DFT results

Calculations on the (100) face of NiPtTiZn (space group I$\bar{4}$m2) (3.8 Å slab) with DFT (PBEsol) (remark: doubtful) yield a DOS within ~0.2 eV of E$_{F}$ of 0.470 states/eV per atom. Calculations on a substitutional In impurity at the Sn site (In$_{Sn}$) in chalcopyrite As$_{2}$CdSn (1-in-8 replacement) with HSE06 hybrid DFT (remark: doubtful: it includes the strain energy of another functional's geometry) yield a substitution energy E$_{sub}$ of 0.39 eV. Calculations on the (110) surface of HfTaAg (space group P4/nmm) (14.4 Å film) with MS-PBEl yield a DOS within ~0.2 eV of E$_{F}$ of 0.867 states/eV per atom. With HSE06 hybrid DFT, we obtain for a neutral Ba monovacancy (V$_{Ba}$) in Ba$_{2}$Ir$_{3}$RhSn$_{4}$ (space group P$\bar{4}$m2) (30 atoms/cell) a DOS within ~0.4 eV of E$_{F}$ of 0.445 states/eV per atom. With r2SCAN meta-GGA, we obtain for Ba2VO4 (space group I4/mmm) a unit-cell edge length a of 4.033 Å, a c-axis lattice parameter of 13.05 Å, a ρ$_{calc}$ of 6.096 g cm⁻³, an average distance from each atom to its closest neighbor of 2.160 Å and a mean Ba–neighbor distance (9 nearest neighbors) of 2.791 Å. With r2SCAN meta-GGA, we obtain for Fe substituting for Sn in Cu3Sn (space group P63/mmc) (1 in 6) a substitution energy E$_{sub}$ of 0.82 eV. With HSE06 hybrid DFT, we obtain for LaZn2GaGe (space group Imm2) a DOS within ~0.2 eV of E$_{F}$ of 0.226 states/eV per atom. With RPA@r²SCAN, we obtain for NbV3Ir4 (space group I4/mmm) (remark: doubtful: the cell and its end members may not have kept one structure) an alloy formation enthalpy from the P4/mmm parent compounds NbIr and VIr of 0.217 meV/atom. Calculations on a substitutional As impurity at the N site (As$_{N}$) (site 6 of 7) in Ga$_{2}$In$_{2}$N$_{7}$Sc$_{3}$ (space group R3m) (14.3% As-doped) with r2SCAN meta-GGA yield an average nearest-neighbor distance at the 6-coordinate dopant site of 3.015 Å and a volumetric strain based on volume per atom of 19.12 %. Calculations on LaTa2Ir2 (space group I4/mmm) with HSEsol yield a DOS within ~0.4 eV of E$_{F}$ of 0.496 states/eV per atom, a G$_{VRH}$ of 63.61 GPa, a Hill-averaged Young's modulus of 170.2 GPa, an elastic constant C$_{11}$ of 288.1 GPa, an elastic constant C$_{12}$ of 140.2 GPa and an elastic constant C$_{13}$ of 127.3 GPa. With r2SCAN meta-GGA, we obtain for the (010) surface of Au4CuGa (space group Cmmm) (21.7 Å film) an average distance from each atom to its closest neighbor of 2.681 Å, a geometric slab thickness excluding atomic radii of 19.75 Å and a separation of the closest pair of atoms of 2.646 Å. Calculations on Zr6N (space group C2/m) with optPBE-vdW yield a DOS within ~0.4 eV of E$_{F}$ of 0.952 states/eV per atom.